DFT-PBE run on WMoTe2S2, sheet finished: enthalpy of mixing from the two-dimensional end members WMoTe₄ and WMoS₄ of the same structure type = 11.01 meV atom⁻¹
PET-OMAD-S (machine-learned potential) run on MoWTe₃S, freestanding sheet finished: enthalpy of mixing from the two-dimensional end members WMoTe₄ and WMoS₄ of the same structure type = -23.77 meV atom⁻¹